First-principles data

Q: What does r2SCAN give for GaAs [F-43m, No. 216] (in uniaxial strain normal to (110), lateral lattice held)?
A: The interatomic distance of the most elongated Ga-As neighbor pair at 15% strain in tension is 2.676 Å, the interatomic distance of the most elongated Ga-As neighbor pair at 18% strain in tension is 2.726 Å, the interatomic distance of the most elongated Ga-As neighbor pair at 21% strain in tension is 2.778 Å, the interatomic distance of the most elongated Ga-As neighbor pair at 24% strain in tension is 2.837 Å, the interatomic distance of the most elongated Ga-As neighbor pair at 27% strain in tension is 2.892 Å and the interatomic distance of the most elongated Ga-As neighbor pair at 30% strain in tension is 2.953 Å.